1. orthorhombic Ba2SbTeSe5(1 0 0) surface (space group Cmc21, orthorhombic), outermost layer Ba2SbTeSe5, subsurface Ba2SbTeSe5: r2SCAN+rVV10 direction-averaged surface stress (tensile positive) -0.2 N/m
2. orthorhombic Y4GeO8 (space group Pnma, orthorhombic), Mg(Y) center, Wyckoff position 8d at (0.1, 0.01, 0.53): r2SCAN with HSE06 band edges 0–0 transition energy for electron capture starting from charge state 0 3.94 eV, dFC (electron capture, initial charge state 0) 1.61 eV, ⟨ħω⟩ (e⁻ capture, initial q = 0) 54 meV, S (Huang–Rhys, lower bound) for e⁻ capture at q = 0 29.9, classical energy barrier to non-radiative electron capture by the defect in charge state 0 0.84 eV, peak emission energy Eem for electron capture at charge 0 (if radiative) 2.33 eV